DFT results

compound & case & method & remark & ionization energy [eV] \\
\hline
Pb2Sn2I7Br & sheet, +4% biaxial strain in its plane & DFT-PBEsol & doubtful & 6.13 \\
MoTeSe & atomically thin sheet & DFT (LDA) & - & 5.32 \\
magnesium oxide & atomically thin sheet & DFT (LDA) & - & 5.00 \\
bismuth sulfobromide & atomically thin sheet & HSEsol & - & 7.11 \\
palladium ditelluride & atomically thin sheet, +2% equibiaxial in-plane strain & DFT-r2SCAN & - & 5.38 \\
cobalt chloride & atomically thin sheet & DFT-HSE06 & - & 8.15 \\
lead(II) oxide & atomically thin sheet & r²SCAN+D3(BJ) & - & 4.98 \\
Ge4NH4Cl & atomically thin sheet & HSE06@PBE & doubtful & 5.08 \\
Hf2TeSeS2 & atomically thin sheet & HSE06@PBE & - & 5.97 \\
Zn2NBr & atomically thin sheet, +1% equibiaxial in-plane strain & PBEsol+SOC & - & 4.45 \\
platinum ditelluride & atomically thin sheet & DFT-PBE & - & 4.81 \\
Mo3S5Te & atomically thin sheet & r²SCAN+rVV10 & doubtful & 5.43 \\
HfZrSnS6 & atomically thin sheet, -1.2% equibiaxial in-plane strain & DFT-r2SCAN & - & 6.88 \\
BiSbSeTe2 & atomically thin sheet, +2% equibiaxial in-plane strain & rSCAN & doubtful & 5.64 \\
GaAlTe2 & atomically thin sheet & DFT-r2SCAN & doubtful & 5.76 \\
PtPdSe2S2 & atomically thin sheet, +1.6% equibiaxial in-plane strain & AM05 & - & 5.14 \\
SnGeS4 & sheet & DFT-PBEsol & - & 6.47 \\
WMoSe3Te & atomically thin sheet, +1.5% in-plane uniaxial strain perpendicular to the shortest lattice vector & DFT-PBE & doubtful & 5.31 \\
BN & sheet, +3% biaxial strain in its plane & DFT-HSE06 & - & 6.74 \\
tin monoxide & atomically thin sheet & MS2 & - & 5.76 \\
ScSbSe2Te & atomically thin sheet, +0.5% equibiaxial in-plane strain & HSEsol & doubtful & 6.45 \\
WS2 & sheet, +3% biaxial strain in its plane & DFT (LDA) & - & 5.84 \\
In2Ga2Se3Te & sheet, +0.75% biaxial strain in its plane & HSE06@PBE & doubtful & 5.72 \\
indium monotelluride & atomically thin sheet & PBE+D3(BJ) & - & 5.45 \\
Sc2Se2Te & atomically thin sheet, +1.5% equibiaxial in-plane strain & HSE03 & - & 5.89 \\
germanium selenide & atomically thin sheet, +0.8% equibiaxial in-plane strain & DFT-PBEsol & - & 4.44 \\
In2NCl & atomically thin sheet & PBEsol+D3(BJ) & - & 5.58 \\
platinum dioxide & atomically thin sheet & DFT-PBEsol & - & 6.90 \\
GeSc2STe3 & atomically thin sheet & DFT-PBE & doubtful & 4.97 \\
CdSn3O4 & atomically thin sheet, with the lattice vectors of MgSn3O4 & HSE06@PBE & doubtful & 5.98 \\
InSbSe2Te & atomically thin sheet, with the lattice vectors of BiSbSe2Te & optB86b-vdW & doubtful & 5.85 \\
NbSI2 & atomically thin sheet & DFT-PBEsol & - & 5.25 \\